Calculated properties

clean (110) surface of RuAl, surface Ru atom (bonded to 6 Al and 4 Ru, and to Al of the adsorbate; level with the adsorbate-free surface's top heavy atom) beside reacted AlMeCl2 (split into CH3AlCl (on Ru) and Cl (on Al and Ru)), adsorption density 1.00 nm⁻²
functional: PBEsol ΔSCF on r2SCAN+rVV10 geometries
remark: its lab check passed, but had no case like this; other products may be lower
core-level Ru 3d5/2 binding-energy shift (relative to the substrate's own line): 0.00 eV